DFT results

formula, space group, method, ⟨d⟩ from the Hg site to its 8 NNs [angstrom]
HgBa5, C2/m, DFT-r2SCAN, 3.588